Simulation summary

r2SCAN on HSE06 geometries gives the point defect Cu_Ti in rutile (titanium dioxide) (charge 0, spin 3/2, about C1 symmetry, nucleus: Ti with 6 O at 1.88 to 2.10 Å, 3.49 Å from the atom with the most spin) (remark: not checked against measurements; a lower, rearranged state exists) a quadrupole coupling eQVzz/h of ⁴⁷Ti of -16.9 MHz.